## carbon (Fd-3m), complex formed by substitutional Ge and substitutional O (GeC–OC), charge +1, spin 1/2, about Cs symmetry, nucleus: C with 4 C at 1.53 to 1.55 Å, 2.32 Å from the atom with the most spin, mean of 2 alike
DFT-HSE06 results
smallest-magnitude principal value of the ¹³C hyperfine tensor: 36.2 MHz
intermediate-magnitude principal value of the ¹³C hyperfine tensor: 36.5 MHz
¹³C hyperfine tensor eigenvalue with the largest absolute value: 51.8 MHz
part of the ¹³C hyperfine constant a_iso due to core-electron spin polarization: -4.40 MHz

## 4H-SiC (P63mc), Tc on Si's site, 4H polytype, charge +1, spin 1, on the quasi-cubic site of Si, about C3v symmetry, nucleus: C with 3 Si at 1.89 to 1.91 Å and 1 Tc at 1.97 Å, 1.97 Å from the atom with the most spin, mean of 3 alike
DFT-HSE06 results
smallest-magnitude principal value of the ¹³C hyperfine tensor: -10.8 MHz
intermediate-magnitude principal value of the ¹³C hyperfine tensor: -11.7 MHz
¹³C hyperfine tensor eigenvalue with the largest absolute value: -15.1 MHz
part of the ¹³C hyperfine constant a_iso due to core-electron spin polarization: 0.40 MHz